Calculated properties

Calculations on C_{i} in beta-gallium oxide (charge +3, spin 1/2, about Cs symmetry, nucleus: Ga with 4 O at 1.79 to 1.97 Å, 2.4 Å from the atom with the most spin, mean of 2 alike) with PBEsol on HSE06 geometries (remark: this charge is never the stable one) yield a ⁶⁹Ga quadrupole coupling constant of 41.8 MHz and a N↑ − N↓ in the atom's Voronoi cell of 0.013 electrons.

Calculations on v_{Ga} in gallium nitride (charge -2, spin 1/2, about Cs symmetry, nucleus: Ga with 4 N at 1.92 to 1.96 Å, 1.92 Å from the atom with the most spin, mean of 2 alike) with HSE yield a ⁶⁹Ga quadrupole coupling constant of 14.1 MHz, an asymmetry of the EFG tensor of 0.24, a N↑ − N↓ in the atom's Voronoi cell of -0.005 electrons, a s-orbital spin population in the atom's PAW sphere of -0.006 electrons, a site-projected net spin of p character (PAW sphere) of -0.011 electrons and a d-projected spin magnetization within the atom's PAW sphere of 0.009 electrons.

With PBEsol on HSE06 geometries, we obtain for v_{In} in monoclinic IGZO [P2/m] (Ga and Zn ordered in rows, charge -1, spin 1, on the In site with 6 O at a mean 2.19 Å, about C2h symmetry, nucleus: Ga with 5 O at 1.86 to 2.21 Å, 3.97 Å from the atom with the most spin, mean of 4 alike) (remark: this charge is never the stable one) a ⁶⁹Ga quadrupole coupling constant of -10.5 MHz and a N↑ − N↓ in the atom's Voronoi cell of 0.000 electrons.